First-principles data

DFT (PBEsol) predicts that the (11-20) surface of Ga2NP in P3m1 (3.5 Å film) has an ionisation energy of 5.50 eV.